cation-deficient wurtzite AlN with 2.08% of cation sites vacant to compensate Zr on 6.25% of cation sites, (0001) film, +3% epitaxial strain, one Al44Zr3N48 SQS supercell, single-domain state | r2SCAN+rVV10 (remark: this method missed its lab check) | d33,f along the film normal: 11.78 pm/V